DFT results

compound	symmetry	case	theory	remark	result
cesium potassium iodide Cs2KI3	-	(11-20)-cut slab, about 10 Å thick ({110} on the underlying cubic axes)	SG4	-	electron affinity 1.5 eV
Mg2PdBi intermetallic	P4/mmm, no. 123	Zn replacing Mg, 1 in 16	r2SCAN	-	lattice constant a 3.289 Å; lattice constant c 7.750 Å; avg. dopant–NN distance (5 neighbors) 2.629 Å; relative change in volume per atom -0.501 %
Mn2CoAl3 intermetallic	P4/mmm, no. 123	-	LDA	-	N(E) within ~0.4 eV of E_F 0.528 states/eV per atom; spin polarisation of the electronic states near the Fermi level -31.06 %; maximum spin magnetic moment on a single atom 2.669 μB
Sc6TaO12	R-3	-	PBEsol	-	formation enthalpy -3.4 eV/atom
Sr2CdAg4Ga3 intermetallic	P-4m2, no. 115	-	r2SCAN	-	N(E) within ~0.4 eV of E_F 0.495 states/eV per atom
Y2PdGa intermetallic	P4/mmm, no. 123	(1 1 0) surface, 9.9 Å film	PBEsol	-	WF 3.5 eV
RbGeH3 (germylrubidium)	P2_1/m, no. 11	-	PBEsol	-	S-wave velocity of the polycrystalline material 1.537 km/s; θ_D from elastic constants 194.5 K
ZrBi intermetallic	P4/nmm, no. 129	neutral interstitial C, 32-atom cell, Zr-rich	r2SCAN	doubtful: it includes the strain energy of another functional's geometry	defect formation enthalpy ΔH_f 1.1 eV